Q: What does r²SCAN molecular dynamics give for the recoil ejection of HfCl2 from the surface of monoclinic HfO<sub>2</sub>(-111), starting from the bare surface, with 2 Cl put in place of O at 5.3 per nm² (outward-normal kick to the whole HfCl<sub>2</sub> group incl. shared ligands, 4 Hf-O and 2 Cl-Hf bonds to the surface, Hf 5.73 Å below the highest atom, 1.31 nm² cell, 0 K, one trajectory, 19.99 eV recoil, departing fragment = kicked atoms plus ligands that stayed on them, minus any that broke away) (remark: may be off, as the trajectory didn't conserve energy well)?
A: The surface-normal kinetic energy of the escaping fragment at 14.58 fs is 17.34 eV, the surface-normal kinetic energy of the escaping fragment at 29.61 fs is 13.67 eV, the surface-normal kinetic energy of the escaping fragment at 45.84 fs is 10.85 eV, the surface-normal kinetic energy of the escaping fragment at 63.32 fs is 8.98 eV, the surface-normal kinetic energy of the escaping fragment at 81.05 fs is 7.32 eV and the surface-normal kinetic energy of the escaping fragment at 105.89 fs is 4.76 eV.

Task: estimate the r²SCAN molecular dynamics result for the recoil ejection of Si from the surface of OH-bearing amorphous SiO<sub>2</sub>, rearranged (kick along the outward normal to the Si atom and not to its ligands, which has 4 Si-O bonds to the surface or its ligands and lies 2.57 Å below the highest atom, 1.45 nm² cell at 0 K, one trajectory after a recoil of 29.8 eV, the departing fragment being the kicked atoms with any ligands that hung on them, less any that have broken away) (remark: a learned potential made the glass).
Answer: surface-normal kinetic energy of the escaping fragment at 54.65 fs 5.27 eV, surface-normal kinetic energy of the escaping fragment at 66.2 fs 4.52 eV, surface-normal kinetic energy of the escaping fragment at 78.05 fs 4.11 eV and surface-normal kinetic energy of the escaping fragment at 89.71 fs 3.84 eV

Task: estimate the r²SCAN molecular dynamics result for the recoil ejection of InBr from the surface of reconstructed OH-terminated amorphous InGaZnO<sub>4</sub> surface after OH-to-Br exchange at 6.9 nm⁻² (simulated at 0 K in a 1.16 nm² cell, one trajectory: InBr (3 In-O and 2 In-Br bonds to the surface, In 1.83 Å below the highest atom) kicked as a whole along the outward normal with 8.896 eV, the departing fragment being the kicked atoms plus any ligands held on them, less any that have broken away) (remark: a learned potential made the glass).
Answer: surface-normal kinetic energy of the escaping fragment at 20.04 fs 7.68 eV, surface-normal kinetic energy of the escaping fragment at 38.04 fs 6.12 eV, surface-normal kinetic energy of the escaping fragment at 59.04 fs 4.56 eV, surface-normal kinetic energy of the escaping fragment at 83.04 fs 3.27 eV, surface-normal kinetic energy of the escaping fragment at 116.04 fs 2.20 eV and surface-normal kinetic energy of the escaping fragment at 152.04 fs 1.52 eV

Task: estimate the r²SCAN molecular dynamics result for the recoil ejection of Si(NH3) from the surface of beta-Si<sub>3</sub>N<sub>4</sub>(0001) covered with 6.0 NH<sub>2</sub> and 6.0 NH per square nanometre, then with 0.7 HCl per square nanometre added (E<sub>recoil</sub> = 33.18 eV applied to Si(NH<sub>3</sub>) as a whole along the outward surface normal, 3 Si-N surface bonds, Si 2.70 Å below the topmost atom, 1.50 nm² cell, 0 K, single trajectory, desorbing fragment = kicked atoms and any ligands dragged along, minus those lost).
Answer: surface-normal kinetic energy of the escaping fragment at 38.03 fs 12.68 eV, surface-normal kinetic energy of the escaping fragment at 45.33 fs 11.04 eV, surface-normal kinetic energy of the escaping fragment at 69.95 fs 2.19 eV, surface-normal kinetic energy of the escaping fragment at 84.3 fs 1.98 eV and surface-normal kinetic energy of the escaping fragment at 97.09 fs 1.86 eV

Q: What does r²SCAN molecular dynamics give for the recoil ejection of TiCl from the surface of initially bare TiN(100), then modified (N replaced by 3 Cl: 1.4 per nm²) (kick along the outward normal to the group TiCl as a whole with ligands that it shared with its neighbours, which has 4 Ti-N and 3 Cl-Ti bonds to the surface and whose Ti lies 2.53 Å below the highest atom, 0.71 nm² cell at 0 K, one trajectory after a recoil of 9.946 eV, the departing fragment being the kicked atoms with any ligands that hung on them, less any that have broken away)?
A: The surface-normal kinetic energy of the escaping fragment at 12.54 fs is 8.54 eV, the surface-normal kinetic energy of the escaping fragment at 22.66 fs is 7.40 eV, the surface-normal kinetic energy of the escaping fragment at 36.06 fs is 5.99 eV, the surface-normal kinetic energy of the escaping fragment at 51.05 fs is 4.69 eV, the surface-normal kinetic energy of the escaping fragment at 66.98 fs is 3.92 eV and the surface-normal kinetic energy of the escaping fragment at 83.24 fs is 3.54 eV.

Q: What does r²SCAN molecular dynamics give for the recoil ejection of F from the surface of Si<sub>0.5</sub>Ge<sub>0.5</sub>(100)-(2×1) with one H per dimer atom and 6.5 F per nm² substituted for H (kick along the outward normal to the F atom, which has 1 F-Si bond to the surface and is outermost, 1.22 nm² cell at 0 K, one trajectory after a recoil of 4.745 eV, the departing fragment being the kicked atoms with any ligands that hung on them, less any that have broken away) (remark: may be off, as the trajectory didn't conserve energy well)?
A: The surface-normal kinetic energy of the escaping fragment at 8.13 fs is 3.43 eV, the surface-normal kinetic energy of the escaping fragment at 18.5 fs is 1.36 eV, the surface-normal kinetic energy of the escaping fragment at 51.68 fs is 1.12 eV and the surface-normal kinetic energy of the escaping fragment at 102.69 fs is 0.30 eV.

Task: estimate the r²SCAN molecular dynamics result for the recoil ejection of SiCl3 from the surface of Si(111), with one H on each top Si atom, then modified (added HCl: 5.2 per nm²) (kick along the outward normal to the group SiCl3 as a whole, which has 1 Si-Si bond to the surface and whose Si lies 1.72 Å below the highest atom, 1.15 nm² cell at 0 K, one trajectory after a recoil of 6.102 eV, the departing fragment being the kicked atoms with any ligands that hung on them, less any that have broken away).
Answer: surface-normal kinetic energy of the escaping fragment at 18.39 fs 5.69 eV, surface-normal kinetic energy of the escaping fragment at 35.99 fs 4.91 eV, surface-normal kinetic energy of the escaping fragment at 55.79 fs 3.99 eV, surface-normal kinetic energy of the escaping fragment at 77.79 fs 3.03 eV, surface-normal kinetic energy of the escaping fragment at 104.19 fs 2.06 eV and surface-normal kinetic energy of the escaping fragment at 137.19 fs 1.14 eV